Simulation summary

substitutional F at the O site in a-InGaZnO with In:Ga:Zn = 3:2:1, Fermi level at E$_{c}$, reference states 1/2 F$_{2}$ and 1/2 O$_{2}$, first shell of the O site before defect formation: Ga 1.87 Å, Zn 2.04 Å, Zn 2.09 Å, In 2.10 Å / DD-PBE0 (remark: a learned potential made the glass; not checked against measurements; one site in one model; includes a lasting rearrangement of the glass) / energy required to form the defect in charge state +1 -0.44 eV